DFT results

With r2SCAN, we obtain for Ag substituting for Sn in 2H-SnS2 [P-3m1] (1 in 9) a total spin magnetic moment of the cell of 1 μ_B and a maximum site-projected spin moment of 0.195 μ_B.
With r2SCAN+D3(BJ), we obtain for a substitutional As impurity at the Se site (site 1 of 3) in trigonal TaSn2S3Se3 [P3m1] (1 of 12 replaced) a lattice parameter a of 3.630 angstrom, a lattice parameter c of 18.32 angstrom, a ⟨dNN⟩ (dopant site, 3-fold coordination) of 2.669 angstrom and a relative change in volume per atom of -0.164 %.
Calculations on a substitutional Ga impurity at the Ti site in trigonal TiSi2C3 [P3m1] (1 of 9 replaced) with r2SCAN yield a substitutional energy of 2.36 eV.
Calculations on Sn substituting for Mg (12-fold site) in BaMg6Al2 [P4/mmm] (1 in 48) with r2SCAN yield a DOS within ~0.4 eV of EF of 0.401 states/eV per atom.
With LDA, we obtain for Ba2CuO3 [Immm] a DOS within ~0.4 eV of EF of 0.129 states/eV per atom.
Calculations on a (100) slab of monoclinic MgTl2Cl4 [C2/m] (thickness t = 11.6 Å) with r2SCAN yield an E_vac − E_VBM of 6.61 eV.
With PBEsol+DMFT, we obtain for a neutral missing Ir atom in cubic ScFeIrRh [F-43m] (32-atom supercell) a maximum PM-phase persistent d-shell moment of 2.951 μ_B and a max. d-shell μ_inst of 3.084 μ_B.
With HSEsol, we obtain for a (100) slab of orthorhombic IrIn3 [Pnma] (thickness t = 7.5 Å) a WF of 4.12 eV.